First-principles data

Compound & Space group & System & Method & Result & experiment \\
\hline
cubic Cu₈NiTa₁₀F₆₀ & Im-3m & - & r2SCAN+U & ρ_calc 2.21 g cm⁻³; E_hull (compound itself excluded from the hull) 87 meV/atom & - \\
GaTi2SiN5 & P21/c & - & r2SCAN & ρ_calc 4.28 g cm⁻³; E_hull (compound itself excluded from the hull) 70 meV/atom; cohesion energy 5.83 eV atom⁻¹; electronic DOS g(EF) 0.19 per eV per atom & - \\
monoclinic SnTa₄WO₁₄ & Cc & ISPIN = 1 & r2SCAN+rVV10 & ρ_calc 8.41 g cm⁻³ & - \\
La5GdTh8Pu & P3m1 & - & r2SCAN & ρ_calc 9.77 g cm⁻³; E_hull (compound itself excluded from the hull) 26 meV/atom; cohesion energy 4.95 eV atom⁻¹; electronic DOS g(EF) 1.25 per eV per atom & - \\
monoclinic Ba₂Ca₃O₅ & C2/m & - & r2SCAN+rVV10 & ρ_calc 4.86 g cm⁻³; E_hull (compound itself excluded from the hull) 31 meV/atom; cohesion energy 5.60 eV atom⁻¹ & - \\
monoclinic Ca₂AlOsO₆ & P2₁/c & - & r2SCAN & ρ_calc 6.05 g cm⁻³; E_hull (compound itself excluded from the hull) -19 meV/atom; cohesion energy 5.92 eV atom⁻¹ & - \\
hexagonal Ni₃VO₅ & P6₃/mmc & - & r2SCAN+U & ρ_calc 5.84 g cm⁻³; E_hull (compound itself excluded from the hull) 150 meV/atom; electronic DOS g(EF) 0.10 per eV per atom & - \\
tetragonal Fe₂PdS₄ & I4/m & - & r2SCAN+rVV10 & ρ_calc 3.94 g cm⁻³; E_hull (compound itself excluded from the hull) 129 meV/atom; cohesion energy 4.20 eV atom⁻¹ & - \\
cubic WRu₂₇Si₂₆ & Pm-3m & - & r2SCAN & ρ_calc 8.96 g cm⁻³; E_hull (compound itself excluded from the hull) 42 meV/atom; cohesion energy 6.14 eV atom⁻¹; electronic DOS g(EF) 0.12 per eV per atom & - \\
scheelite lutetium orthovanadate & - & - & r2SCAN & ρ_calc 7.09 g cm⁻³; E_hull (compound itself excluded from the hull) 21 meV/atom; cohesion energy 6.62 eV atom⁻¹ & LuVO4 (zircon-type, I41/amd): density 6.266 g/cm³ (single crystal, 296 K, X-ray density, single-crystal X-ray diffraction) \\
skutterudite cobalt triarsenide & Im-3 & - & r2SCAN & ρ_calc 6.84 g cm⁻³; E_hull (compound itself excluded from the hull) -77 meV/atom; cohesion energy 3.62 eV atom⁻¹ & density 6.84 g/cm³ (cubic, 298 K) \\
LaPtPO & P4/nmm & - & r2SCAN+rVV10 & ρ_calc 8.87 g cm⁻³; E_hull (compound itself excluded from the hull) 79 meV/atom; cohesion energy 6.30 eV atom⁻¹; electronic DOS g(EF) 0.32 per eV per atom & - \\
monoclinic Sr₂YF₇ & P2₁/c & - & r2SCAN & ρ_calc 4.59 g cm⁻³; E_hull (compound itself excluded from the hull) 30 meV/atom; cohesion energy 5.71 eV atom⁻¹ & - \\
hexagonal strontium fluoride & P6₃mc & - & r2SCAN & ρ_calc 4.39 g cm⁻³; E_hull (compound itself excluded from the hull) 108 meV/atom; cohesion energy 5.32 eV atom⁻¹ & SrF2 (Fm-3m): cohesive energy 5.28 eV per atom (heats of formation); SrF2 (fluorite, Fm-3m): density 4.24 g/cm³ \\
MgCdSi & P2/m & - & r2SCAN & ρ_calc 4.39 g cm⁻³; E_hull (compound itself excluded from the hull) 83 meV/atom; cohesion energy 2.50 eV atom⁻¹; electronic DOS g(EF) 0.23 per eV per atom & - \\
CdFe2Te4 & I-4 & - & r2SCAN & ρ_calc 5.46 g cm⁻³; E_hull (compound itself excluded from the hull) 87 meV/atom; cohesion energy 2.93 eV atom⁻¹ & - \\
MoF4 & P21/c & - & r2SCAN+U+rVV10 & ρ_calc 4.43 g cm⁻³; E_hull (compound itself excluded from the hull) 48 meV/atom & - \\
hexagonal KCr₃Si₂O₉ & P6₃/mmc & - & r2SCAN & ρ_calc 3.59 g cm⁻³; cohesion energy 5.72 eV atom⁻¹ & - \\
orthorhombic Ti₂Pt₃Ag & Pmc2₁ & - & r2SCAN & ρ_calc 13.83 g cm⁻³; E_hull (compound itself excluded from the hull) 67 meV/atom; cohesion energy 5.66 eV atom⁻¹; electronic DOS g(EF) 0.39 per eV per atom & - \\
LiCo2Al & Fm-3m & no spin & r2SCAN & ρ_calc 5.77 g cm⁻³; cohesion energy 3.59 eV atom⁻¹; electronic DOS g(EF) 1.239 per eV per atom & - \\
monoclinic CsMgCl₃·6H₂O & C2/c & - & r2SCAN & ρ_calc 2.00 g cm⁻³; E_hull (compound itself excluded from the hull) -6 meV/atom; cohesion energy 3.57 eV atom⁻¹ & - \\
tetragonal Sc₂WNiOs₄B₂ & P4/mbm & - & r2SCAN & ρ_calc 14.05 g cm⁻³; E_hull (compound itself excluded from the hull) -36 meV/atom; cohesion energy 7.08 eV atom⁻¹; electronic DOS g(EF) 0.28 per eV per atom & - \\
orthorhombic potassium ferrite & Pna2₁ & - & r2SCAN+U & ρ_calc 3.28 g cm⁻³; E_hull (compound itself excluded from the hull) 6 meV/atom & - \\
hexagonal TiTa₄C₄As & P6₃/mmc & - & r2SCAN & ρ_calc 12.29 g cm⁻³; E_hull (compound itself excluded from the hull) 55 meV/atom; cohesion energy 7.71 eV atom⁻¹; electronic DOS g(EF) 0.32 per eV per atom & - \\
RaZrF6 & Fm-3m & - & r2SCAN & ρ_calc 3.45 g cm⁻³; E_hull (compound itself excluded from the hull) 93 meV/atom; cohesion energy 5.61 eV atom⁻¹ & - \\
tetragonal Ta₃Ni₄ & I4/mmm & - & r2SCAN & ρ_calc 13.49 g cm⁻³; cohesion energy 6.34 eV atom⁻¹; electronic DOS g(EF) 0.467 per eV per atom & - \\
monoclinic Cu₂SnO₅ & C2/c & - & r2SCAN+rVV10 & ρ_calc 6.41 g cm⁻³; E_hull (compound itself excluded from the hull) 136 meV/atom; cohesion energy 4.26 eV atom⁻¹ & - \\
orthorhombic Tl₂MoSe₄ & Pma2 & - & r2SCAN & ρ_calc 7.52 g cm⁻³; E_hull (compound itself excluded from the hull) 60 meV/atom; cohesion energy 3.32 eV atom⁻¹; electronic DOS g(EF) 0.29 per eV per atom & - \\
hexagonal Zr₂Cr₃Si₅ & P6₃/mmc & - & r2SCAN & ρ_calc 4.95 g cm⁻³; E_hull (compound itself excluded from the hull) 257 meV/atom; cohesion energy 4.80 eV atom⁻¹; electronic DOS g(EF) 0.48 per eV per atom & - \\
orthorhombic CsK₂NaGe₂Si₂ & Pnma & - & r2SCAN & ρ_calc 2.74 g cm⁻³; cohesion energy 2.78 eV atom⁻¹ & - \\
orthorhombic TaGaC & Pma2 & - & r2SCAN & ρ_calc 10.59 g cm⁻³; E_hull (compound itself excluded from the hull) 46 meV/atom; cohesion energy 6.55 eV atom⁻¹; electronic DOS g(EF) 0.28 per eV per atom & - \\
orthorhombic PaNiAg₄ & Pmmn & - & r2SCAN & ρ_calc 11.13 g cm⁻³; E_hull (compound itself excluded from the hull) 38 meV/atom; cohesion energy 3.82 eV atom⁻¹; electronic DOS g(EF) 0.50 per eV per atom & - \\